DFT results

aqueous complexation equilibrium Cu(H₂O)₄⁺ + C₆H₁₈N₄ = Cu(C₆H₁₈N₄)⁺ + 4 H₂O, ligand, in any protonation state: triethylenetetramine
functional: ωB97M-V/SMD//B3LYP-D4 with no outer waters
remark: this method missed its lab check; the method's mean absolute error on like measurements is 9.3 log units
log10 of the association constant at 25 °C: 22.8
standard Gibbs free energy of reaction at 25 °C: -129.9 kJ mol⁻¹

F-43m phase of InP with Ca-for-In substitution at 6.25% of the In positions (doping level 1.2×10²¹ cm⁻³), ordered doping with neutral centers, lattice parameters constrained to undoped r2SCAN+rVV10 values, excluding spin-orbit coupling
functional: LAK on r2SCAN geometries
remark: the same calculation in HSE06 missed its lab check
shift of the absorption edge to higher energy: 0.537 eV
m*_opt (holes): 0.804 mₑ
unscreened plasma frequency: 1.45 eV

H interstitial (H_i) near the interface, o-Hf₀.₅Zr₀.₅O₂(100) on a-Al₂O₃, 3.6 Å from interface 1 in a-Al₂O₃, bonded to 1 O for q = +1 and to 2 Al for q = -1
functional: r²SCAN
remark: one site in one model; shallow levels aren't counted; includes a wider rearrangement of the stack
stable charge state with the Fermi level at the VBM of orthorhombic Hf₀.₅Zr₀.₅O₂: 1 e
preferred charge state with E_F at the bottom of the conduction band of orthorhombic Hf₀.₅Zr₀.₅O₂: -1 e

a free-standing (0001) film of 6 cation layers cut from wurtzite (P63mc) ZnO, 2×2 cell, with 4 × (NH2⁻ added on the positive face and H⁺ added on the negative face) per 36 Å² cell
functional: one-shot HSE06 on r2SCAN+rVV10 orbitals and geometries
remark: this method missed its lab check; some molecules are loosely bound and turn easily; sensitive to the arrangement of H; the k-mesh can miss a band edge
bulk-referenced ionization potential of the positively polarized surface: 5.16 eV
depth of the bulk valence band maximum below the vacuum level of the negative polar face: 5.28 eV

OH-covered a-SiO₂ with 4.1 OH nm⁻², reaction O-H* + O-TiI3* → (O)2TiI2* + HI (later ligand exchange; following O-H* + TiI4 → O-TiI3* + HI; the grafted Ti is bonded to one O and one OH of the surface), 1.45 nm² supercell
functional: ωB97M-V//r2SCAN+rVV10
remark: not checked against measurements; one patch of a glass that a learned potential made
reaction energy to the separated products: 0.36 eV
surface reaction energy excluding product desorption: 0.14 eV
desorption energy of the gas-phase product: 0.22 eV

theta-Al₂O₃ (No. 12), vacant Al site (Va_Al), Al site with O coordination number 4 and average bond distance 1.77 Å, supercell moment 3 μB for charge 0, 2 μB for charge -1
functional: DD-r2SCAN
remark: the spin is unsure; such values missed their lab check
vertical emission energy for radiative electron capture at charge state 0: 4.59 eV
vertical optical transition energy for electron ionization at q = -1: 7.87 eV
vertical optical emission energy, defect to valence band, charge -1 before capture: 0.79 eV
E_opt (vertical), hole photoionization to the valence band from charge 0: 4.06 eV

uncovered (111) face of rhodium, band of the antisymmetric deformation of CH3 bonded to two Rh (the lower in wavenumber of 2 such; one mode per cell) at the reacting site after the step OMe* → O* + CH3* (earlier: OMe is adsorbed alone), 1.0 nm² surface cell
functional: rev-vdW-DF2
remark: such values missed their lab check in r2SCAN+rVV10; the product may have lower forms
ν̃_harm: 1223 1/cm

reaction Ni(CO)₄* → Ni(CO)₃* + CO* on the Al/Ni termination of NiAl(110) precovered by H at 10.7 per nm², supercell area of 0.94 nm²
functional: RPBE//rev-vdW-DF2
remark: the layer rearranges into a higher form than its reference, and a lower one may exist; the saddle has no imaginary mode on a rigid slab; the reactant is unbound in this method, so this means little
activation energy from the adsorbed reactant: 0.64 eV

parallel bilayer of CdI2-type PbCl2 sliding from AbC AbC to AbC BcA stacking, stacking listed bottom to top, anions in uppercase
functional: LDA
remark: not checked against measurements
lattice constant a (taken from the isolated layer and kept fixed): 4.221 Å
sliding activation energy out of AbC BcA stacking: 41.66 meV per unit cell
sliding barrier per area (out of AbC BcA stacking): 2.700 meV/Å²
interlayer slip barrier from AbC AbC stacking: 16.78 meV per unit cell
peak interlayer shear stress (out of AbC BcA stacking): 542 MPa

Ge-I, Al–Li complex (Al_Ge–Liᵢ), at the measured lattice, charge 0, atom: Li with 1 Al at 2.55 Å and 9 Ge at 2.55 to 2.87 Å, part of the defect
functional: r²SCAN
ground-state partial charge on lithium from Bader analysis: 0.84 e

non-crystalline Si₂N₂O carrying NH₂ (1.7 per nm²), OH (3.4 per nm²) and NH (3.4 per nm²), recoil ejection of H from the surface, H coordinated to 1 O of the surface, topmost atom 1.06 Å higher, H kicked straight out along the normal, lateral cell area 1.18 nm², 0 K
functional: r²SCAN
remark: not checked against measurements; a learned potential made the glass
neutral H removal energy at frozen geometry: 5.34 eV

CaF₂ (No. 225), O–F complex (O_F–Fᵢ), lowest-energy configuration for each charge state
functional: r²SCAN
remark: the spin is unsure; not checked against measurements
V_rel (q = 0): 8.7 Å³
dE_f/dε for biaxial strain in the (001) plane, tension positive, q = 0: -70 meV/%
lowest slope of formation energy vs. tensile strain among defect orientations, uniaxial stress along [110], charge 0: -32 meV/%
maximum ∂E_form/∂ε over orientations, uniaxial tension along [110] with lateral relaxation, charge state 0: -5 meV/%